At the r2SCAN molecular dynamics level, the recoil ejection of Br from the surface of reconstructed, initially unterminated m-HfO2(001) with 2 Br substituting for each O (2.8 per nm²) (kick along the outward normal to the Br atom, which has 1 Br-Hf bond to the surface and is outermost, 1.06 nm² cell at 0 K, one trajectory after a recoil of 5.589 eV) (remark: the fragment may still share charge with the slab where its flight was stopped) shows a height gained by the bromine atom after 15.37 fs of 0.55 angstrom, a height gained by the bromine atom after 32.37 fs of 1.08 angstrom, a height gained by the bromine atom after 50.37 fs of 1.57 angstrom, a height gained by the bromine atom after 71.37 fs of 2.06 angstrom, a height gained by the bromine atom after 95.37 fs of 2.54 angstrom and a height gained by the bromine atom after 122.37 fs of 3.00 angstrom.